DFT results

We ran r²SCAN+rVV10 on the added Co atom (originally bonded to 3 Co) carrying 4 CO on Co(0001) with an adatom (1.31 nm² surface cell) (remark: a state may be metastable) and found that its number of unbroken bonds between the Co atom and the surface is 4.